Simulation summary

formula & system & theory & remark & result \\
\hline
interstitial H in amorphous InGaZnO4 (cooled at 3 K/ps) & mean over samples & HISS + transition-state theory with r2SCAN prefactors & a learned potential made the glass; the activation energy is too high, to judge by measurements & lg(D / cm² s⁻¹) at 100 °C, Fermi level at E$_{C}$, with trapping at charge -1 -19.0; lg(D / cm² s⁻¹) at 200 °C, Fermi level at E$_{C}$, with trapping at charge -1 -15.3; lg(D / cm² s⁻¹) at 300 °C, Fermi level at E$_{C}$, with trapping at charge -1 -12.9; lg(D / cm² s⁻¹) at 400 °C, Fermi level at E$_{C}$, with trapping at charge -1 -11.1 \\
interstitial H in non-crystalline Ga$_{2}$O$_{3}$ & 180-atom sample no. 5 & DD-PBE0 + transition-state theory with r2SCAN prefactors & a learned potential made the glass; the activation energy is too high, to judge by measurements; the highest saddle's energy is only estimated & lg(D / cm² s⁻¹) at 100 °C, Fermi level at E$_{C}$, with trapping at charge -1 -39.7; lg(D / cm² s⁻¹) at 200 °C, Fermi level at E$_{C}$, with trapping at charge -1 -31.5; lg(D / cm² s⁻¹) at 300 °C, Fermi level at E$_{C}$, with trapping at charge -1 -26.2; lg(D / cm² s⁻¹) at 400 °C, Fermi level at E$_{C}$, with trapping at charge -1 -22.4 \\
oxygen vacancy (V_O) in amorphous gallium zinc oxide with Ga:Zn = 2:1 & 168-atom sample no. 1 & HSE06 + transition-state theory with r2SCAN prefactors & a learned potential made the glass; not checked against measurements & lg(D / cm² s⁻¹) at 100 °C, Fermi level at E$_{C}$, with trapping at charge 0 -32.9; lg(D / cm² s⁻¹) at 200 °C, Fermi level at E$_{C}$, with trapping at charge 0 -26.1; lg(D / cm² s⁻¹) at 300 °C, Fermi level at E$_{C}$, with trapping at charge 0 -21.6; lg(D / cm² s⁻¹) at 400 °C, Fermi level at E$_{C}$, with trapping at charge 0 -18.5 \\
V_O defect in amorphous In-Ga-Zn oxide, In/Ga/Zn = 2/1/1 & 171-atom sample no. 7 & r2SCAN + transition-state theory & a learned potential made the glass; not checked against measurements; corrected for the glass's own relaxation & lg(D / cm² s⁻¹) at 100 °C, Fermi level at E$_{C}$, with trapping at charge 0 -18.9; lg(D / cm² s⁻¹) at 200 °C, Fermi level at E$_{C}$, with trapping at charge 0 -15.1; lg(D / cm² s⁻¹) at 300 °C, Fermi level at E$_{C}$, with trapping at charge 0 -12.6; lg(D / cm² s⁻¹) at 400 °C, Fermi level at E$_{C}$, with trapping at charge 0 -10.9 \\
interstitial H in a non-crystalline In-Ga-Zn mixed oxide (In:Ga:Zn = 1:4:1 by moles of metal) & 174-atom sample no. 1 & HSE06 + transition-state theory with r2SCAN prefactors & a learned potential made the glass; the activation energy is too high, to judge by measurements & log10(D [cm²/s]) (q = +1, T = 100 °C) -17.5; log10(D [cm²/s]) (q = +1, T = 200 °C) -14.1; log10(D [cm²/s]) (q = +1, T = 300 °C) -11.9; log10(D [cm²/s]) (q = +1, T = 400 °C) -10.5 \\
V_O defect in amorphous In-Ga-Zn oxide, In/Ga/Zn = 1/1/4 & 156-atom sample no. 6 & HSE06 (relaxed in HSE06) + transition-state theory with r2SCAN prefactors & a learned potential made the glass; not checked against measurements; corrected for the glass's own relaxation & log10(D [cm²/s]) (q = +2, T = 100 °C) -25.1; log10(D [cm²/s]) (q = +2, T = 200 °C) -20.1; log10(D [cm²/s]) (q = +2, T = 300 °C) -16.8; log10(D [cm²/s]) (q = +2, T = 400 °C) -14.6 \\
interstitial H in non-crystalline Ga-Zn oxide of metal ratio Ga:Zn = 1:5 & 150-atom sample no. 3 & HSE06 + transition-state theory with r2SCAN prefactors & a learned potential made the glass; the activation energy is too high, to judge by measurements & lg(D / cm² s⁻¹) at 100 °C, Fermi level at E$_{C}$, with trapping at charge -1 -14.5; lg(D / cm² s⁻¹) at 200 °C, Fermi level at E$_{C}$, with trapping at charge -1 -11.7; lg(D / cm² s⁻¹) at 300 °C, Fermi level at E$_{C}$, with trapping at charge -1 -10.0; lg(D / cm² s⁻¹) at 400 °C, Fermi level at E$_{C}$, with trapping at charge -1 -8.8 \\
V_O defect in amorphous In-Ga-Zn oxide, In/Ga/Zn = 1/1/2 & 162-atom sample no. 5 & HSE06 + transition-state theory with r2SCAN prefactors & a learned potential made the glass; not checked against measurements & lg(D / cm² s⁻¹) at 100 °C, Fermi level at E$_{C}$, with trapping at charge 0 -21.8; lg(D / cm² s⁻¹) at 200 °C, Fermi level at E$_{C}$, with trapping at charge 0 -17.1; lg(D / cm² s⁻¹) at 300 °C, Fermi level at E$_{C}$, with trapping at charge 0 -14.1; lg(D / cm² s⁻¹) at 400 °C, Fermi level at E$_{C}$, with trapping at charge 0 -12.0 \\
interstitial H in non-crystalline In-Zn oxide of metal ratio In:Zn = 1:5 & 150-atom sample no. 4 & HSE06 + transition-state theory with r2SCAN prefactors & a learned potential made the glass; the activation energy is too high, to judge by measurements & log10(D [cm²/s]) (q = +1, T = 100 °C) -16.2; log10(D [cm²/s]) (q = +1, T = 200 °C) -13.4; log10(D [cm²/s]) (q = +1, T = 300 °C) -11.6; log10(D [cm²/s]) (q = +1, T = 400 °C) -10.4 \\
V_O defect in amorphous In-Ga-Zn oxide, In/Ga/Zn = 3/1/1 & 168-atom sample no. 6 & r2SCAN + transition-state theory & a learned potential made the glass; not checked against measurements; the highest saddle's energy is only estimated & log10(D [cm²/s]) (q = +2, T = 100 °C) -19.7; log10(D [cm²/s]) (q = +2, T = 200 °C) -15.5; log10(D [cm²/s]) (q = +2, T = 300 °C) -13.0; log10(D [cm²/s]) (q = +2, T = 400 °C) -11.3 \\
V_O defect in amorphous In-Ga-Zn oxide, In/Ga/Zn = 2/1/2 & mean over samples & HSE06 + transition-state theory with r2SCAN prefactors & a learned potential made the glass; not checked against measurements & log10(D [cm²/s]) (q = +2, T = 100 °C) -20.6; log10(D [cm²/s]) (q = +2, T = 200 °C) -16.6; log10(D [cm²/s]) (q = +2, T = 300 °C) -14.0; log10(D [cm²/s]) (q = +2, T = 400 °C) -12.2 \\
V_O defect in amorphous In-Ga-Zn oxide, In/Ga/Zn = 3/2/1 & 174-atom sample no. 4 & r2SCAN + transition-state theory & a learned potential made the glass; not checked against measurements; corrected for the glass's own relaxation; a lower path may be missing & log10(D [cm²/s]) (q = +2, T = 100 °C) -20.9; log10(D [cm²/s]) (q = +2, T = 200 °C) -16.8; log10(D [cm²/s]) (q = +2, T = 300 °C) -14.1; log10(D [cm²/s]) (q = +2, T = 400 °C) -12.3 \\
an O vacancy in amorphous In-Ga oxide (In:Ga = 1:5) & 180-atom sample no. 1 & r2SCAN + transition-state theory & a learned potential made the glass; not checked against measurements & log10(D [cm²/s]) (q = +2, T = 100 °C) -22.7; log10(D [cm²/s]) (q = +2, T = 200 °C) -18.2; log10(D [cm²/s]) (q = +2, T = 300 °C) -15.3; log10(D [cm²/s]) (q = +2, T = 400 °C) -13.3 \\
V_O defect in amorphous In-Ga-Zn oxide, In/Ga/Zn = 1/3/2 & mean over samples & HSE06 + transition-state theory with r2SCAN prefactors & a learned potential made the glass; not checked against measurements & lg(D / cm² s⁻¹) at 100 °C, Fermi level at E$_{C}$, with trapping at charge 0 -26.5; lg(D / cm² s⁻¹) at 200 °C, Fermi level at E$_{C}$, with trapping at charge 0 -21.1; lg(D / cm² s⁻¹) at 300 °C, Fermi level at E$_{C}$, with trapping at charge 0 -17.6; lg(D / cm² s⁻¹) at 400 °C, Fermi level at E$_{C}$, with trapping at charge 0 -15.1 \\
oxygen vacancy (V_O) in amorphous indium zinc oxide with In:Zn = 1:3 & 153-atom sample no. 6 & DD-PBE0 + transition-state theory with r2SCAN prefactors & a learned potential made the glass; not checked against measurements; corrected for the glass's own relaxation & log10(D [cm²/s]) (q = +2, T = 100 °C) -19.3; log10(D [cm²/s]) (q = +2, T = 200 °C) -15.1; log10(D [cm²/s]) (q = +2, T = 300 °C) -12.5; log10(D [cm²/s]) (q = +2, T = 400 °C) -10.8 \\
an O vacancy in amorphous In2O3 & mean over samples & HSE06 (relaxed in HSE06) + transition-state theory with r2SCAN prefactors & a learned potential made the glass; not checked against measurements & lg(D / cm² s⁻¹) at 100 °C, Fermi level at E$_{C}$, with trapping at charge 0 -16.6; lg(D / cm² s⁻¹) at 200 °C, Fermi level at E$_{C}$, with trapping at charge 0 -13.4; lg(D / cm² s⁻¹) at 300 °C, Fermi level at E$_{C}$, with trapping at charge 0 -11.3; lg(D / cm² s⁻¹) at 400 °C, Fermi level at E$_{C}$, with trapping at charge 0 -9.8 \\
an O vacancy in amorphous In-Ga-Zn oxide (In:Ga:Zn = 3:1:2) & 168-atom sample no. 6 & HISS + transition-state theory with r2SCAN prefactors & a learned potential made the glass; not checked against measurements; the highest saddle's energy is only estimated; corrected for the glass's own relaxation; a lower path may be missing & lg(D / cm² s⁻¹) at 200 °C, Fermi level at E$_{C}$, with trapping at charge 0 -18.2 \\
interstitial H in non-crystalline Ga-Zn oxide of metal ratio Ga:Zn = 5:1 & 174-atom sample no. 1 & r2SCAN + transition-state theory & a learned potential made the glass; the activation energy is too high, to judge by measurements & log10(D [cm²/s]) (q = +1, T = 100 °C) -19.4; log10(D [cm²/s]) (q = +1, T = 200 °C) -15.7; log10(D [cm²/s]) (q = +1, T = 300 °C) -13.2; log10(D [cm²/s]) (q = +1, T = 400 °C) -11.5 \\
oxygen vacancy (V_O) in amorphous indium zinc oxide with In:Zn = 1:1 & 162-atom sample no. 1 & HISS + transition-state theory with r2SCAN prefactors & a learned potential made the glass; not checked against measurements; corrected for the glass's own relaxation & log10(D [cm²/s]) (q = +2, T = 100 °C) -18.4; log10(D [cm²/s]) (q = +2, T = 200 °C) -14.7; log10(D [cm²/s]) (q = +2, T = 300 °C) -12.3; log10(D [cm²/s]) (q = +2, T = 400 °C) -10.6 \\
oxygen vacancy (V_O) in amorphous gallium zinc oxide with Ga:Zn = 1:2 & 156-atom sample no. 3 & HISS + transition-state theory with r2SCAN prefactors & a learned potential made the glass; not checked against measurements; corrected for the glass's own relaxation & log10(D [cm²/s]) (q = +2, T = 100 °C) -17.6; log10(D [cm²/s]) (q = +2, T = 200 °C) -14.2; log10(D [cm²/s]) (q = +2, T = 300 °C) -12.0; log10(D [cm²/s]) (q = +2, T = 400 °C) -10.5 \\
V_O defect in amorphous In-Ga-Zn oxide, In/Ga/Zn = 4/2/3 & 168-atom sample no. 5 & HSE06 + transition-state theory with r2SCAN prefactors & a learned potential made the glass; not checked against measurements & lg(D / cm² s⁻¹) at 100 °C, Fermi level at E$_{C}$, with trapping at charge 0 -21.9; lg(D / cm² s⁻¹) at 200 °C, Fermi level at E$_{C}$, with trapping at charge 0 -17.5; lg(D / cm² s⁻¹) at 300 °C, Fermi level at E$_{C}$, with trapping at charge 0 -14.6; lg(D / cm² s⁻¹) at 400 °C, Fermi level at E$_{C}$, with trapping at charge 0 -12.6 \\
oxygen vacancy (V_O) in amorphous gallium zinc oxide with Ga:Zn = 1:1 & 162-atom sample no. 8 & HISS + transition-state theory with r2SCAN prefactors & a learned potential made the glass; not checked against measurements & lg(D / cm² s⁻¹) at 100 °C, Fermi level at E$_{C}$, with trapping at charge 0 -36.8; lg(D / cm² s⁻¹) at 200 °C, Fermi level at E$_{C}$, with trapping at charge 0 -28.9; lg(D / cm² s⁻¹) at 300 °C, Fermi level at E$_{C}$, with trapping at charge 0 -23.7; lg(D / cm² s⁻¹) at 400 °C, Fermi level at E$_{C}$, with trapping at charge 0 -20.1 \\
interstitial H in a non-crystalline In-Ga-Zn mixed oxide (In:Ga:Zn = 2:3:1 by moles of metal) & 174-atom sample no. 2 & HISS + transition-state theory with r2SCAN prefactors & a learned potential made the glass; the activation energy is too high, to judge by measurements & log10(D [cm²/s]) (q = +1, T = 100 °C) -21.0; log10(D [cm²/s]) (q = +1, T = 200 °C) -16.9; log10(D [cm²/s]) (q = +1, T = 300 °C) -14.3; log10(D [cm²/s]) (q = +1, T = 400 °C) -12.4 \\
V_O defect in amorphous In-Ga-Zn oxide, In/Ga/Zn = 1/3/6 & mean over samples & HISS + transition-state theory with r2SCAN prefactors & a learned potential made the glass; not checked against measurements & log10(D [cm²/s]) (q = +2, T = 100 °C) -24.4; log10(D [cm²/s]) (q = +2, T = 200 °C) -19.5; log10(D [cm²/s]) (q = +2, T = 300 °C) -16.3; log10(D [cm²/s]) (q = +2, T = 400 °C) -14.1 \\